Calculated properties

## Lu₂O₃(0001) surface [R3̄c, no. 167], 9.8 Å film
HSE03 results
theoretical energy gap: 3.1 eV
measured: bulk Lu2O3 (cubic, Ia-3): band gap = 5.8 eV

## Zn₅Au₆Mg(001) surface [Immm, no. 71], 6.6 Å film
HSE06 results
theoretical energy gap: 0.0 eV

## MoNb₂CN₂ [P3m1, no. 156]
r²SCAN results
cell parameter a: 2.941 Å
c-axis lattice parameter: 8.593 Å

## Cu₃K₂Ge₅O₁₄ [P1̄, no. 2], gallium replacing germanium (site 3 of 3), 1 in 5
HSE06 results
remark: doubtful: it includes the strain energy of another functional's geometry
substitution energy E_sub: 1.2 eV

## ZrHfCa₂Sb₄ [P2/m, no. 10]
PBEsol results
electronic density of states near the Fermi level (within about 0.4 eV): 0.276 states/eV per atom

## NiPd₅(110) surface [P4/mmm, no. 123], 3.8 Å film
HISS results
remark: doubtful: it includes the strain energy of another functional's geometry
γ_surf: 1.5 J/m2

## ScBN₂(001) surface [C2/m, no. 12], 14.6 Å film
r2SCAN+rVV10 results
ionization potential (IP): 4.3 eV

## SnInSr₂ [P2₁/m, no. 11]
r2SCAN+D3(BJ)-ATM results
electronic density of states near the Fermi level (within about 0.4 eV): 0.489 states/eV per atom

## Cd₂Sr₃P₄ [C2/m, no. 12], carbon replacing phosphorus (8-fold site), 1 in 16
HSEsol results
theoretical widest band gap in the vicinity of the Fermi level: 0.219 eV
theoretical HOMO-LUMO energy gap ΔEHL: 0.219 eV
total magnetic moment per cell: 1 Bohr magnetons
largest atomic spin magnetic moment: 0.270 Bohr magnetons

## W₂InScO₈ [P3̄m1, no. 164]
HSE06 results
cell parameter a: 5.843 Å
c-axis lattice parameter: 7.571 Å

## In₄Ti₂Ca [I4/mmm, no. 139]
PBEsol results
Debye temperature ΘD from the average sound velocity: 306.9 K

## ScAuCuGa [F-43m]
HSE06 results
theoretical energy gap: 0.0 eV